Within PBEsol, a (100) film of FePtNi (about 8 Å thick (on the ordered crystal's own axes), with Co for the outermost Fe) is found to have a workfunction of 5.23 eV. Nb2FeNiSn2 in I-42d was studied in MACE-MPA-0 (machine-learned potential), where its C44 equals 74.25 GPa, its maximum phonon frequency at Γ (simulation cell) equals 268.2 cm⁻¹, its ν_H equals 0.310, its polycrystalline longitudinal elastic wave velocity v_l equals 5.777 km s⁻¹, its polycrystalline shear wave velocity equals 3.029 km s⁻¹ and its θ_D from the mean sound velocity equals 387.1 K. Within HSE06, a neutral Ni-on-Br antisite in CsNiC2N2Br in I4/mmm (28-atom supercell) is found to have a computed width of the largest electronic gap close to E_F of 1.342 eV, a computed highest occupied to lowest unoccupied eigenvalue gap of 1.342 eV, a cell spin magnetic moment of 5 μB and a largest atomic spin magnetic moment of 1.718 μB. Within PBEsol, Mg5HfAu6 in C2/m is found to have a θ_D from the mean sound velocity of 227.1 K. Within r2SCAN, the (110) face of NbRuCu in I4mm (thickness t = 11.4 Å) is found to have a γ_surf of 2.15 J m⁻². The (100) surface of HfNiSi2 in P4/nmm (14.6 Å film) was studied in r2SCAN+rVV10, where its γ_surf equals 2.30 J m⁻². The (110) face of ordered Mg0.5Zn0.5S in Pmn21 (thickness t = 10.1 Å) was studied in WC (remark: doubtful: it includes the strain energy of another functional's geometry), where its γ_surf equals 0.49 J m⁻². Hg on the Al site in CdAlAsSe in R3m (1/7 substitution) was studied in r2SCAN, where its substitution energy E_sub equals 2.44 eV. A (100) surface slab of ordered Hf0.5Zr0.5SnS4 (~12 Å thick) was studied in HISS, where its ionization potential equals 6.94 eV. CdGeO3 ilmenite in R-3 was studied in r2SCAN, where its formation energy per atom equals -1.66 eV atom⁻¹. Within PBEsol0, CdSiN2 in I-42d is found to have a computed width of the largest electronic gap close to E_F of 3.725 eV and a computed highest occupied to lowest unoccupied eigenvalue gap of 3.725 eV. The (110) face of ordered W0.5Mo0.5Pt2 in P4/mmm (thickness t = 5.8 Å) was studied in HISS+SOC, where its average DOS within approximately ±0.2 eV of the Fermi level equals 0.599 states/eV per atom. The (10-10) face of hexagonal PdTe (thickness t = 14.4 Å) was studied in PET-MAD-S 1.6 (machine-learned potential), where its γ_surf equals 0.42 J m⁻². Within rev-vdW-DF2, a 2D form of HfMo2O8 in P-3m1 (1 layer thick) is found to have a cleavage energy E_cl of 0.37 J m⁻². Neutral B at an interstitial site in Mg8In in I4/mmm (magnesium-rich, 27 atoms/cell) was studied in BLYP (remark: doubtful: it includes the strain energy of another functional's geometry), where its formation energy E_f equals 0.70 eV. The (100) surface of Ti6Ni2N in C2/m (20.1 Å film) was studied in r2SCAN, where its workfunction equals 4.57 eV. The (001) face of LaPtAl in Pnma (thickness t = 3.9 Å) was studied in MS-PBEl, where its average DOS within approximately ±0.2 eV of the Fermi level equals 0.783 states/eV per atom. ordered Cs0.4Li0.6Br in C2/m was studied in r2SCAN, where its average volume per atom equals 31.4 Å³ per atom. Within r2SCAN+rVV10, a neutral P-on-Li antisite in LiFePO4 in Cmcm (28-atom cell) is found to have a cell spin magnetic moment of 16 μB and a largest atomic spin magnetic moment of 3.588 μB. Nb substituting for Ti (site 1 of 3) in Ti5Sn2 in C2/m (1 in 20) was studied in r2SCAN, where its substitution energy E_sub equals 0.34 eV. A neutral vacancy on the Se sublattice (site 5 of 5) in CdZn5SSe5 in P3m1 (36-atom supercell) was studied in HSE06, where its computed width of the largest electronic gap close to E_F equals 2.150 eV and its computed highest occupied to lowest unoccupied eigenvalue gap equals 2.150 eV. A sheet of GaAl2Te3 in C2/m (1 layer) was studied in HISS, where its computed band gap equals 2.62 eV. Within HSE06, Cl substituting for S (site 2 of 3) in InGaS3 in P61 (1 in 18) is found to have a unit cell dimension a of 6.845 angstrom, a c-axis length of 18.35 angstrom, an average distance from the dopant site to its 3 nearest neighbors of 2.808 angstrom and a volumetric strain based on volume per atom of 2.061 %. A 2D form of TiGeTe6 in C2/m (2-layer slab) was studied in MS1, where its computed E_g^dir equals 0.453 eV.